{"formula": "Sr2PtAuN", "sg": "P4/mmm, #123", "xc": "r2SCAN", "5d-projected electron count per Pt site in the occupied bands": 8.6, "occupied Pt 5d band centre relative to EF [eV]": -4.06, "5d-projected electron count per Au site in the occupied bands": 9.9, "occupied Au 5d band centre relative to EF [eV]": -4.68, "2p-projected electron count per N site in the occupied bands": 4.4, "occupied N 2p band centre relative to EF [eV]": -4.71}